Within r2SCAN, Sc4ZrS in C2/c is found to have a volume per atom of 23.1 Å³ per atom.

Within Stillinger-Weber (force field), Cd2Hg3S5 in R3m (+1.2% axial strain in the [1-100] direction) is found to have an energy difference ΔE with respect to the unstrained lattice of 0.925 meV per atom and a uniaxial stress (+ tensile, − compressive) of 0.992 GPa.